First-principles data

r2SCAN run on orthorhombic CuS finished: Tc (μ* = 0.10) = 0.13 K, Tc (μ* = 0.16) = 0.00 K
r2SCAN run on AlGa2Ni2 (space group P-3m1, No. 164) finished: Tc (μ* = 0.10) = 0.00 K, Tc (μ* = 0.16) = 0.00 K
r2SCAN run on N3ScTi2 (space group Immm, No. 71) finished: Tc (μ* = 0.10) = 6.8 K, Tc (μ* = 0.16) = 2.5 K
r2SCAN run on B20 AlPt (space group P2_13, No. 198) finished: Tc (μ* = 0.10) = 0.00 K, Tc (μ* = 0.16) = 0.00 K